DFT results

Q: What does MS2 give for the (1 0 0) face of yttrium scandium nitride (YSc4N5) in I4/m (thickness t = 14.4 Å)?
A: The E_vac − E_VBM is 3.53 eV.

Q: What does r2SCAN give for the Ca-Zn-Cu-Al compound Ca2Zn2CuAl in Cmcm?
A: The crystallographic density Dx is 4.339 g/cm3, the mean nearest-neighbour (NN) spacing is 2.832 Å, the lattice parameter a is 5.529 Å, the cell length b is 9.588 Å, the c-axis length is 8.705 Å and the avg. distance from Zn to its 12 NNs is 2.971 Å.

Task: estimate the HSE06 result for neutral Sr on the Mg site (SrMg) (next to 8 Mg, 2 Sr and 2 Zn) in Sr-Mg-Zn compound SrMg4Zn in Pmma (24 atoms per supercell).
Answer: N(E) within ~0.4 eV of EF 0.421 states/eV per atom

Task: estimate the optPBE-vdW result for the Mo-Co compound MoCo3 in Pmmn.
Answer: net magnetic moment μ 0.34 μB per atom

Q: What does SevenNet-0 (machine-learned potential) give for lithium magnesium nickel hydride (Li2MgNi3H9) in P-3m1?
A: The highest Γ-point phonon frequency of the simulation cell is 1503 cm^-1 and the ΔH_mix relative to LiNiH3 (Pm-3m) and MgNiH3 (Pm-3m) is -21.22 meV/atom.

Q: What does MACE-MPA-0 (machine-learned potential) give for manganese germanide (Mn2Ge) in P-62m (remark: doubtful: it relaxed to a cell whose proportions differ from the given one's by over 8%)?
A: The lowest zone-center optical phonon frequency (negative if imaginary) is 105.3 cm^-1.

Q: What does PBEsol give for a C substitutional on O (CO) (site 3 of 3) in strontium tantalum oxide (SrTa4O11) in P6322 (on 1 of 22 sublattice sites)?
A: The net spin magnetic moment per cell is 2 μ_B and the highest spin moment of any atom is 1.031 μ_B.

Q: What does HSE06 give for a Ni substitutional on Au (NiAu) in Pd-Au-In compound PdAu2In in P4/mmm (on 1 of 16 sublattice sites)?
A: The N(E) within ~0.4 eV of EF is 0.335 states/eV per atom.

Task: estimate the BEEF-vdW result for the (11-20) face of cesium chromium vanadium chloride (CsCrVCl6) in P312 (thickness t = 12.4 Å).
Answer: highest spin moment of any atom 3.359 μ_B

Q: What does r2SCAN give for HfScNbB6 in P-6m2?
A: The enthalpy of formation is -0.99 eV/atom.

Task: estimate the PET-OMAD-S (machine-learned potential) result for a neutral Br vacancy (VBr) (site 1 of 2) in InTaOBr4 in P1 (28-atom supercell, referenced to the pure elements) (remark: doubtful: it includes the strain energy of another functional's geometry).
Answer: formation energy 2.04 eV

Task: estimate the HISS result for a sheet of Bi2Sb2S3Se3 in Pmc21 (1 layer) (remark: doubtful).
Answer: E_vac − E_VBM 6.20 eV

Task: estimate the r2SCAN result for the Ru-Co compound Ru2Co in P-6m2.
Answer: net magnetic moment μ 0.54 μB per atom

Q: What does PBEsol give for the (0 0 1) face of low-cristobalite beryllium difluoride (thickness t = 6.6 Å)?
A: The electron affinity χ is 2.36 eV.

Q: What does rev-vdW-DF2 give for ordered HfSe0.5S0.5Te in C2/m?
A: The ΔH_mix relative to HfSTe (P2/m) and HfSeTe (P2/m) is 2.646 meV/atom.

Task: estimate the HSE06 result for ordered BaHf0.75Ti0.25O3 in Amm2.
Answer: calculated maximum bandgap in the neighbourhood of the Fermi energy 4.475 eV and calculated energy gap between occupied and unoccupied states 4.475 eV